{"formula": "tetragonal silver bismuth selenide", "sg": "I41/amd, No. 141", "xc": "PBE", "remark": "doubtful: it includes the strain energy of another functional's geometry", "ΔE relative to P4/mmm [meV per atom]": -47.32}
{"formula": "cubic TiW", "sg": "Pm-3m, No. 221", "xc": "PW91", "remark": "doubtful: it includes the strain energy of another functional's geometry", "ΔE relative to P4/mmm [meV per atom]": -56.57}
{"formula": "Ba2ZrTiO6", "sg": "Pmm2", "xc": "rigid-ion Morse (force field)", "ΔE relative to P4/mmm [meV per atom]": 0.00}
{"formula": "Sr2ZrNbO6", "sg": "P4/mmm", "case": "started as P4mm", "xc": "MACE-MPA-0 (machine-learned potential)", "ΔE relative to P4/mmm [meV per atom]": 0.00}
{"formula": "NiPt", "sg": "Pm-3m", "xc": "WC", "remark": "doubtful: it includes the strain energy of another functional's geometry", "ΔE relative to P4/mmm [meV per atom]": 87.16}
{"formula": "cubic RuPd", "sg": "Pm-3m, No. 221", "xc": "revTPSS", "remark": "doubtful: it includes the strain energy of another functional's geometry", "ΔE relative to P4/mmm [meV per atom]": 255.8}
{"formula": "rhombohedral Pb2SnTiO6", "sg": "R3m, No. 160", "xc": "PBE+U", "remark": "doubtful: it includes the strain energy of another functional's geometry", "ΔE relative to P4/mmm [meV per atom]": -22.95}
{"formula": "rhombohedral sodium bismuth titanate", "sg": "R3, No. 146", "xc": "r²SCAN", "ΔE relative to P4/mmm [meV per atom]": -50.23}
{"formula": "cubic PbSn", "sg": "Pm-3m, No. 221", "xc": "PET-OMAD-S (machine-learned potential)", "ΔE relative to P4/mmm [meV per atom]": -63.47}
{"formula": "tetragonal CuIn", "sg": "P4/mmm, No. 123", "case": "Cmmm symmetry prior to relaxation", "xc": "r²SCAN", "remark": "doubtful: it includes the strain energy of another functional's geometry", "ΔE relative to P4/mmm [meV per atom]": -1.91}
{"formula": "rhombohedral TaRu", "sg": "R-3m, No. 166", "xc": "PBE", "remark": "doubtful: it includes the strain energy of another functional's geometry", "ΔE relative to P4/mmm [meV per atom]": 289.4}
{"formula": "rhombohedral NaPb", "sg": "R-3m, No. 166", "xc": "r²SCAN", "remark": "doubtful", "ΔE relative to P4/mmm [meV per atom]": 74.99}
{"formula": "PbBi", "sg": "P-6m2", "xc": "LAK", "remark": "doubtful", "ΔE relative to P4/mmm [meV per atom]": 28.72}
{"formula": "cubic bismuth antimonide", "sg": "Fm-3m, No. 225", "xc": "r²SCAN", "ΔE relative to P4/mmm [meV per atom]": -26.03}
{"formula": "tetragonal Sr2SnTiO6", "sg": "P4/mmm, No. 123", "case": "relaxed from P4mm", "xc": "r²SCAN", "ΔE relative to P4/mmm [meV per atom]": 0.00}
{"formula": "trigonal copper(II) chloride", "sg": "P-3m1, No. 164", "xc": "MACE-MPA-0 (machine-learned potential)", "remark": "doubtful: it includes the strain energy of another functional's geometry", "ΔE relative to P4/mmm [meV per atom]": -83.68}
{"formula": "Pb2HfTiO6", "sg": "P4mm", "xc": "PBE", "ΔE relative to P4/mmm [meV per atom]": -41.87}
{"formula": "KLaSn2O6", "sg": "Fm-3m", "xc": "r²SCAN", "ΔE relative to P4/mmm [meV per atom]": 85.94}
{"formula": "beta′-AgZn", "sg": "Pm-3m", "xc": "rSCAN", "remark": "doubtful: it includes the strain energy of another functional's geometry", "ΔE relative to P4/mmm [meV per atom]": 0.41}
{"formula": "rhombohedral Ca2ZrTiO6", "sg": "R3m, No. 160", "xc": "rigid-ion Morse (force field)", "remark": "doubtful", "ΔE relative to P4/mmm [meV per atom]": -27.14}
{"formula": "tetragonal CaBaZr2O6", "sg": "P4mm, No. 99", "xc": "WC", "remark": "doubtful: it includes the strain energy of another functional's geometry", "ΔE relative to P4/mmm [meV per atom]": -9.37}
{"formula": "orthorhombic NiCu", "sg": "Cmmm, No. 65", "xc": "WC", "remark": "doubtful: it includes the strain energy of another functional's geometry", "ΔE relative to P4/mmm [meV per atom]": 16.49}
{"formula": "rhombohedral Pb2ZrSnO6", "sg": "R3m, No. 160", "xc": "PBE", "ΔE relative to P4/mmm [meV per atom]": -45.97}
{"formula": "CdCoO3", "sg": "Pm-3m", "xc": "SevenNet-l3i5 (machine-learned potential)", "ΔE relative to P4/mmm [meV per atom]": 0.00}
{"formula": "tetragonal ScPb2TaO6", "sg": "P4/mmm, No. 123", "case": "relaxed from Pmmm", "xc": "WC", "ΔE relative to P4/mmm [meV per atom]": 0.00}
{"formula": "tetragonal Sr2HfTiO6", "sg": "P4mm, No. 99", "xc": "PBE+U", "ΔE relative to P4/mmm [meV per atom]": 0.00}
{"formula": "cubic ordered Al0.5In0.5", "sg": "Pm-3m, No. 221", "xc": "PBE", "remark": "doubtful", "ΔE relative to P4/mmm [meV per atom]": 31.76}
{"formula": "rhombohedral ordered Mg0.75Zn0.25O", "sg": "R-3m, No. 166", "xc": "PW91", "remark": "doubtful: it includes the strain energy of another functional's geometry", "ΔE relative to P4/mmm [meV per atom]": 2.43}
{"formula": "tetragonal PZT 50/50", "sg": "P4/mmm, No. 123", "case": "Cmmm symmetry prior to relaxation", "xc": "r²SCAN", "ΔE relative to P4/mmm [meV per atom]": 0.00}
{"formula": "AuIn", "sg": "Cmmm", "xc": "PBEsol", "remark": "doubtful: it includes the strain energy of another functional's geometry", "ΔE relative to P4/mmm [meV per atom]": -11.41}
{"formula": "tetragonal Sr2ZrTiO6", "sg": "I4/m, No. 87", "xc": "optB86b-vdW", "remark": "doubtful: it includes the strain energy of another functional's geometry", "ΔE relative to P4/mmm [meV per atom]": -35.92}
{"formula": "rhombohedral ordered CdS0.5Se0.5", "sg": "R-3m, No. 166", "xc": "revPBE", "remark": "doubtful: it includes the strain energy of another functional's geometry", "ΔE relative to P4/mmm [meV per atom]": -9.84}